{"compound": "Cd2GeSiAs4", "space_group": "#121", "method": "HSE06", "computed electronic band gap [eV]": 0.0}